## monoclinic Bi3SeS3(010) (P21/m, monoclinic), 3.8 Å film
r2SCAN results
work function: 4.53 eV

## tetragonal Rb4KF5(001) (I4/m, tetragonal), 11.1 Å film
SevenNet-0 (machine-learned potential) results
γ_surf: 0.15 J m⁻²

## hexagonal TiNbMo2N4(11-20) (P-6m2, hexagonal), 7.1 Å film
HISS results
remark: doubtful: it includes the strain energy of another functional's geometry
γ_surf: 2.86 J m⁻²

## hexagonal MgNi3(10-10) (P63/mmc, hexagonal), 8.9 Å film
PBEsol+DMFT results
computed bandgap energy: 0.00 eV

## monoclinic RuIr3Pt2Ni2Si8 (Cm, monoclinic)
PBEsol results
V/N: 13.1 Å³/atom

## rhombohedral In3GaPSb3 (R3m, rhombohedral), Se-for-P substitution, 1 in 4
HSE06 results
N(E) within ~0.4 eV of EF: 0.107 states/eV per atom

## monoclinic Co5InRhNi (Pm, monoclinic)
PBEsol results
V/N: 12.1 Å³/atom

## LaPdGeN (P4/nmm), (100) surface, 7.9 Å film
HSE06 results
remark: doubtful: it includes the strain energy of another functional's geometry
γ_surf: 1.00 J m⁻²

## In4NP3 (Amm2), Ru substituting for In (next to 4 P), 1 in 16
TM results
remark: doubtful: it includes the strain energy of another functional's geometry
ΔE_sub: 0.53 eV

## monoclinic MgCd2Zn4S7 (Cm, monoclinic), neutral Zn-on-Cd antisite defect (site 2 of 2), 28-atom cell, from the pure elements
r2SCAN results
ΔEf: -0.30 eV

## Y7LuC3N (R3m)
r2SCAN results
heat of formation: -0.68 eV per atom

## CrCdO6I (P312)
MVS results
remark: not the ground state
largest local magnetic moment (spin contribution): 2.843 μB

## tetragonal TaNb4Ga3(101) (I4/mcm, tetragonal), 9.1 Å film
r2SCAN results
γ_surf: 2.26 J m⁻²

## cubic BaSrHg4 (F-43m, cubic)
r2SCAN+rVV10 results
remark: doubtful: it includes the strain energy of another functional's geometry
heat of formation: -0.44 eV per atom

## delta-Pd2Al3
rev-vdW-DF2 results
N(E) within ~0.4 eV of EF: 0.242 states/eV per atom

## CdZn2S3 (P63mc), Au substituting for Zn (site 2 of 2), 1 in 16
PBEsol results
ΔE_sub: 2.58 eV

## monoclinic SrPb2O2Cl2 (C2/m, monoclinic), neutral Pb-on-Sr antisite defect, 28-atom cell, from the pure elements
MACE-MPA-0 (machine-learned potential) results
remark: doubtful: it includes the strain energy of another functional's geometry
ΔEf: 3.86 eV

## hexagonal Sc2GeTe (P63/mmc, hexagonal), Sb-for-Ge substitution, 1 in 8
r2SCAN results
lattice parameter a: 4.044 Å
c: 13.42 Å
mean distance between the dopant and its 6 nearest neighbours: 2.865 Å
relative change in mean atomic volume: 1.161 %

## tetragonal CaYPt2 (P4/mmm, tetragonal)
r2SCAN+SOC results
N(E) within ~0.4 eV of EF: 0.420 states/eV per atom

## MoO2, (111)-oriented slab, about 8 Å thick
PBEsol+SOC results
remark: doubtful
largest local magnetic moment (spin contribution): 1.681 μB
highest atom-resolved orbital moment mL in absolute value: 0.061 μB

## tetragonal Li2CrF6 (P42/mnm, tetragonal), Zn-for-Li substitution, 1 in 8
PBEsol results
ΔE_sub: 1.02 eV

## triclinic In5Ga3Se4S4 (P1, triclinic), Sb-for-Se substitution (site 2 of 4), 1 in 8
PBE0 results
remark: doubtful: the run may have ended in a false, metastable or unconverged electronic or spin state
computed widest DOS gap near the Fermi level EF: 0.455 eV
computed gap between the highest occupied and lowest unoccupied levels: 0.000 eV
M_tot per cell: 0.500 μB
largest local magnetic moment (spin contribution): 0.187 μB

## orthorhombic Cd5S3Se2 (Immm, orthorhombic)
r2SCAN results
lattice parameter a: 3.917 Å
unit-cell parameter b: 5.555 Å
c: 19.62 Å

## tetragonal Zr2InGa2 (P4/mbm, tetragonal), Si-for-Ga substitution, 12.5% Si
r2SCAN results
lattice parameter a: 6.954 Å
c: 3.979 Å
mean separation between the doped site and its nearest neighbour (NN): 2.402 Å
relative change in mean atomic volume: -0.570 %